Calculated properties

Formula; Space group; Case; Functional; Remark; Result
defect chalcopyrite ZnGa2Se4; I-4; interstitial hydrogen (H_i); r²SCAN with HSE06 band edges; -; "transition level above valence band (+1/-1) 1.86 eV; transition level below conduction band (+1/-1) 0.66 eV"
ZnInAsTe; R3m; interstitial hydrogen (H_i); hybrid DFT (HSE06); -; "transition level above valence band (+1/0) 1.01 eV; transition level below conduction band (+1/0) 0.00 eV"
Th2Se5; Pbcn; arsenic-on-selenium substitution (AsSe), Wyckoff 8d, x = 0.13, y = 0.39, z = 0.12; DD-RSH-CAM; -; "transition level above valence band (0/-1) 0.00 eV; transition level below conduction band (0/-1) 1.27 eV"
tetragonal BaTiO3; -; aluminum-on-titanium substitution (AlTi); r²SCAN with HSE06 band edges; By its imaginary polar vibration the perfect crystal would distort at 0 K, and these numbers are for the undistorted form; "transition level above valence band (0/-1) 0.57 eV; transition level below conduction band (0/-1) 2.74 eV"
monoclinic Y2O3; C2/m; lanthanum-on-yttrium substitution (LaY), on the 4i (0.14, 0, 0.49) site; r²SCAN with HSE06 band edges; -; "transition level above valence band (+1/0) 0.75 eV; transition level below conduction band (+1/0) 4.85 eV; transition level above valence band (0/-1) 5.37 eV; transition level below conduction band (0/-1) 0.24 eV; transition level above valence band (-1/-2) 5.48 eV; transition level below conduction band (-1/-2) 0.13 eV"
Y3TaO7; C2221; iron-on-tantalum substitution (FeTa); hybrid DFT (HSE06); -; "transition level above valence band (-2/-3) 3.70 eV; transition level below conduction band (-2/-3) 1.44 eV"
double perovskite Sr2MgMoO6; I4/m; magnesium vacancy defect (VMg); r²SCAN with HSE06 band edges; further charges may be stable; "transition level above valence band (+4/+2) 1.17 eV; transition level below conduction band (+4/+2) 2.37 eV; transition level below conduction band (+2/-2) 2.23 eV"
Ag2SiSe3; P21/c; Pm on Ag's site, site 4e at 0.27 0.54 0.76; r²SCAN with HSE06 band edges; "further charges may be stable; 4f levels left out"; "transition level above valence band (+2/0) 1.43 eV; transition level below conduction band (+2/0) 0.25 eV"
Ge(SeO3)2; P21/c; antimony-on-germanium substitution (SbGe); hybrid DFT (HSE06); -; "transition level above valence band (+1/-1) 3.94 eV; transition level below conduction band (+1/-1) 1.89 eV"
pyrochlore In2Ge2O7; -; tin-on-indium substitution (SnIn); hybrid DFT (HSE06); further charges may be stable; "transition level above valence band (+1/0) 3.09 eV; transition level below conduction band (+1/0) 0.00 eV"
cubic Sc2O3; Ia-3; nitrogen-on-oxygen substitution complexed with a nitrogen-on-oxygen substitution (NO–NO); hybrid DFT (HSE06); the host may rearrange around N_O–N_O(+4); "transition level above valence band (+4/+3) 0.79 eV; transition level below conduction band (+4/+3) 4.91 eV"
BaAsSe3; P21/c; interstitial H; hybrid DFT (HSE06); -; "transition level above valence band (+1/-1) 1.45 eV; transition level below conduction band (+1/-1) 0.96 eV"
Pr5Si2O8(SeO3)3F; P-1; interstitial hydrogen (H_i); hybrid DFT (HSE06); 4f levels left out; "transition level above valence band (+1/-1) 3.62 eV; transition level below conduction band (+1/-1) 1.96 eV"
BaB2Se4; Cccm; interstitial barium (Ba_i); hybrid DFT (HSE06); further charges may be stable; "transition level above valence band (+2/+1) 1.70 eV; transition level below conduction band (+2/+1) 0.84 eV"
zinc-blende InP; F-43m; Be on In's site next to Mg on In's site; hybrid DFT (HSE06); -; "transition level above valence band (0/-2) 0.30 eV; transition level below conduction band (0/-2) 1.05 eV"
β-Li3TaO4; -; interstitial lithium (Li_i); r²SCAN with HSE06 band edges; -; "transition level above valence band (+1/0) 4.98 eV; transition level below conduction band (+1/0) 1.24 eV"
BaCu2SnS4; P3121; K on Ba's site; r²SCAN with HSE06 band edges; -; "transition level above valence band (0/-1) 0.07 eV; transition level below conduction band (0/-1) 1.53 eV"
Nb2Ir2GaSb; I-42d; germanium-on-antimony substitution (GeSb); r²SCAN with HSE06 band edges; -; "transition level above valence band (0/-1) 0.01 eV; transition level below conduction band (0/-1) 0.97 eV"
antiperovskite Sr3GeO; Pnma; thulium-on-strontium substitution (TmSr), Wyckoff site 4c, atomic coordinates 0.01, 0.25, 0.06; r²SCAN+rVV10 with HSE06 band edges; 4f levels left out; "transition level above valence band (+1/0) 0.73 eV; transition level below conduction band (+1/0) 0.01 eV"
ordered CuGaTe0.5S1.5; C2; vanadium-on-copper substitution; hybrid DFT (HSE06); -; "transition level above valence band (+1/-1) 1.41 eV; transition level below conduction band (+1/-1) 0.36 eV"
LiGaSi2O6; C2/c; N on O's site, site 8f at 0.11 0.42 0.14; r²SCAN with HSE06 band edges; The perfect crystal gains by a distortion that a defect or a carrier set off in another calculation, so it is probably unstable at 0 K, and these numbers are for the undistorted form; "transition level above valence band (+1/0) 1.06 eV; transition level below conduction band (+1/0) 5.46 eV; transition level above valence band (0/-1) 2.71 eV; transition level below conduction band (0/-1) 3.81 eV"
Mg2(SeO3)F2; Pnma; oxygen-on-fluorine antisite (OF); r²SCAN with HSE06 band edges; -; "transition level above valence band (+1/0) 1.66 eV; transition level below conduction band (+1/0) 5.15 eV; transition level above valence band (0/-1) 2.59 eV; transition level below conduction band (0/-1) 4.22 eV"
ordered Cd0.75Zn0.25Te; I-42m; interstitial hydrogen (H_i); hybrid DFT (HSE06); -; "transition level above valence band (+1/-1) 1.18 eV; transition level below conduction band (+1/-1) 0.53 eV"
MgSn(BO3)2; R-3; nitrogen-on-oxygen substitution (NO); r²SCAN with HSE06 band edges; -; "transition level above valence band (0/-1) 3.32 eV; transition level below conduction band (0/-1) 2.52 eV"